WVO4 [Pnc2]; PBEsol; near-Fermi-level density of states (DOS, window half-width ≈ 0.4 eV) 0.552 states/eV per atom; spin polarization near the Fermi level -1.44 %
molybdenum vanadium oxide (MoV₃O₈) [C2/m, no. 12]; r²SCAN; near-Fermi-level density of states (DOS, window half-width ≈ 0.4 eV) 0.409 states/eV per atom; spin polarization near the Fermi level 94.24 %; largest on-site spin moment 1.208 Bohr magnetons
Mn₂Fe₃Ni₇ intermetallic [Fmmm, no. 69], (001) in-plane biaxial strain of -0.5%; r²SCAN; near-Fermi-level density of states (DOS, window half-width ≈ 0.4 eV) 0.637 states/eV per atom; spin polarization near the Fermi level -50.69 %; largest on-site spin moment 3.348 Bohr magnetons
tantalum tungsten molybdenum sulfide (TaW₂MoS₈) [Pmm2, no. 25], -1% strain applied along the [100] axis; rev-vdW-DF2; near-Fermi-level density of states (DOS, window half-width ≈ 0.4 eV) 0.277 states/eV per atom; strain-induced change in total energy 1.314 meV atom⁻¹; uniaxial stress (tension positive) -2.205 GPa
Ag₂In intermetallic [Pmm2, no. 25], (100) in-plane biaxial strain of +2.4%, no out-of-plane cell relaxation; PBE+D3; near-Fermi-level density of states (DOS, window half-width ≈ 0.4 eV) 0.294 states/eV per atom; mean biaxial stress (tension positive) 3.355 GPa
Ni7Al2Ga2 [P-6m2]; LDA; near-Fermi-level density of states (DOS, window half-width ≈ 0.4 eV) 0.644 states/eV per atom
Mo5B2Si [I4/mcm]; r²SCAN; near-Fermi-level density of states (DOS, window half-width ≈ 0.4 eV) 0.580 states/eV per atom
titanium tungsten vanadium nitride (Ti₃W₂VN₆) [Amm2, no. 38]; MS2; near-Fermi-level density of states (DOS, window half-width ≈ 0.4 eV) 0.373 states/eV per atom